compound & symmetry & case & lab value & method & result \\
\hline
Au2SnBr6 & Fddd & - & - & r2SCAN+rVV10 & magnetization M 0.0 Bohr magnetons per atom \\
Tc3SnAs6 & Cmce & - & - & DFT-HSE06 & computed smallest direct gap 1.16 eV \\
BaPdBi & P63/mmc & - & - & DFT-PBEsol & bulk resistivity at room temperature 73 μΩ·cm \\
IrHg4 & Im-3m & - & - & DFT-r2SCAN & α²F-weighted log-average phonon energy from r2SCAN 6.5 meV; r2SCAN London penetration depth λ_L in the clean limit 64 nm; ξ_0 (clean limit, r2SCAN) 810 nm; electron–phonon coupling constant times mean square phonon energy in r2SCAN 35 meV² \\
SrMgZn4P4 & P-3m1 & - & - & DFT-r2SCAN & static relative permittivity 22 \\
tantalum dioxyfluoride (TaO2F) & P4/mmm & - & - & DFT-r2SCAN & volumetric mass density 6.37 g/cm3; E_coh per atom 6.75 eV atom⁻¹ \\
ZnGaSnP3 & Cc & - & - & a calculation of effective masses (r2SCAN on HSE06's structure, without spin-orbit coupling) & direction-averaged hole mass 0.41 m_0; DOS effective mass of electrons m_de 0.17 m_0; smallest principal value of the conduction-band effective mass tensor 0.14 m_0; heaviest principal electron mass 0.17 m_0; interband spacing to the next-higher band at the electron band edge 0.13 eV; hole density-of-states effective mass 0.75 m_0 \\
TlSbTe2 & R-3m & - & density 7.34 g/cm³ (X-ray density) & r2SCAN+rVV10 & volumetric mass density 7.22 g/cm3; ΔE vs. competing phases -27 meV atom⁻¹; E_coh per atom 2.76 eV atom⁻¹ \\
L12 LaTl3 & Pm-3m & - & - & DFT-r2SCAN & volume 29 Å³/atom \\
lithium gallium hydride (LiGaH4) & I-4 & - & - & DFT-HSE06 & computed smallest direct gap 6.82 eV \\
cinnabar (HgS) & P3121 & - & - & DD-RSH-CAM with spin-orbit coupling & computed lowest direct band-to-band transition energy minus band gap in DD-RSH-CAM 0.07 eV \\
KTaN2 & P4/nmm & - & - & DFT-r2SCAN & formation enthalpy -1.0 eV atom⁻¹ \\
SrCaPd & Pnma & - & - & r2SCAN, from the optical spectrum & intraband plasma frequency 2.69 eV \\
SrLaNi3As3O & P4/nmm & - & - & DFT-r2SCAN & plasma frequency anisotropy ω_p,mid/ω_p,min 15.5 \\
MgHf4Se8 & R-3m & - & - & DFT-r2SCAN & volume 24 Å³/atom \\
Li12Zn3Al3Sn2 & Imm2 & wavelength: 800, thickness: 10 & - & DFT-PBEsol & a* -6; b* -17; CIE 1976 a,b chroma 18; α_sol (flat surface) 37 %; light transmittance τ_v of a layer of thickness 10 nm under daylight illumination 40 %; spectral bandwidth of optical hyperbolicity 0.00 eV \\